* Cl5 Cu1 K2 Mn1 (Cmc2$_1$): r2SCAN+U+rVV10 largest sphere-integrated spin magnetic moment 4.46 μB, avg. spin splitting (VBM − 1 eV to VBM) 0.001 eV, mean spin-splitting energy over the first 1 eV of the unoccupied bands 0.001 eV, energy by which the best altermagnetic configuration is favored over the best non-altermagnetic one -0.1 meV per magnetic atom
* Co1 Pd2 Sc8 (C2/m): r²SCAN minimum scandium–palladium bond distance d$_{min}$ 2.62 Å, minimum scandium–cobalt bond distance d$_{min}$ 2.67 Å
* Br1 Eu2 P1 (R-3m): r2SCAN+rVV10 B/G 1.41, longitudinal sound velocity 3.48 km/s, v$_t$ 2.10 km/s, average speed of sound 2.33 km/s, Θ$_D$ 227 K, minimum lattice thermal conductivity 0.46 W/m·K
* V2CrNi6 (C2/m): r²SCAN mean Bader charge on vanadium atoms 1.06 e, mean Bader charge on chromium atoms 0.57 e, mean Bader charge on nickel atoms -0.45 e